| compound | space group | method | remark | electron band mass [m₀] |
|---|---|---|---|---|
| In3Al2P2Sb3 | R3m, No. 160 | DFT-HSE06 | doubtful: the gap is so narrow that the bands may be inverted | 0.09 |